Simulation summary

crystal, case, method, remark, result
Re-doped 2H-MoSe2 (P63/mmc) with 4.17% of Mo sites substituted (6.7×10²⁰ cm⁻³), "layered bulk, neutral dopants in a periodic supercell, undoped r2SCAN+rVV10 lattice parameters, without SOC", HSE06 on r2SCAN+rVV10 geometries, this method missed its lab check; the sampled k-points may miss some valleys, optical effective mass (undoped host with as many electrons in jellium) 0.614 m_e; unscreened plasma energy (undoped host with as many electrons in jellium) 1.23 eV
BAs (space group F-43m) doped with C to 1.1×10²¹ cm⁻³ (3.12% substitution of As), "neutral dopants arranged periodically, fixed undoped r2SCAN cell, without spin-orbit interaction", LAK on r2SCAN geometries, the same calculation in HSE06 missed its lab check, optical effective mass (undoped host with as many holes in rigid bands) 0.357 m_e; unscreened plasma energy (undoped host with as many holes in rigid bands) 2.10 eV
"hexagonal WSe2 (2H, P63/mmc) with 6.25% Sb occupancy of the Se site (2.0×10²¹ Sb atoms/cm³)", "layered bulk, neutral dopants in a periodic supercell, undoped r2SCAN+rVV10 lattice parameters, without SOC", HSE06 on r2SCAN+rVV10 geometries, this method missed its lab check; the sampled k-points may miss some valleys, optical effective mass (undoped host with as many holes in jellium) 0.798 m_e; unscreened plasma energy (undoped host with as many holes in jellium) 1.87 eV
BP (space group F-43m) doped with Te to 1.3×10²¹ cm⁻³ (3.12% substitution of P), "neutral dopants arranged periodically, fixed undoped r2SCAN cell, without spin-orbit interaction", DFT (r2SCAN), the same calculation in HSE06 missed its lab check, optical effective mass (undoped host with as many electrons in rigid bands) 0.414 m_e; unscreened plasma energy (undoped host with as many electrons in rigid bands) 2.11 eV
GaP (F-43m) with Si on 6.25% of the P sites (1.5×10²¹ cm⁻³), "periodic array of neutral dopants, at the undoped r2SCAN lattice, no spin-orbit coupling", HSE06 on r2SCAN geometries, this method missed its lab check, optical effective mass (undoped host with as many holes in rigid bands) 0.475 m_e; unscreened plasma energy (undoped host with as many holes in rigid bands) 2.12 eV
Sn_B-doped cubic BN (F-43m) at 1.56% B-site occupancy (1.3×10^21 cm^-3), "neutral dopants arranged periodically, fixed undoped r2SCAN cell, without spin-orbit interaction", LAK on r2SCAN geometries, the same calculation in HSE06 missed its lab check, optical effective mass (undoped host with as many electrons in rigid bands) 0.426 m_e; unscreened plasma energy (undoped host with as many electrons in rigid bands) 2.07 eV